Calculated properties

With HSE06 ΔSCF on r2SCAN+rVV10 geometries, we obtain for a C atom (bonded to 3 H and C; one of 2 alike) of intact adsorbed Hf(MeCp)2Me(OMe) on hydroxylated (-111) surface of monoclinic HfO2 with 2.3 terminal and 2.3 bridging OH groups per nm² (coverage = 0.76/nm2) (remark: its lab check passed, but had no case like this) a BE(C 1s) relative to E_vac of the surface prior to adsorption (single-line experimental calibration) of 289.83 eV.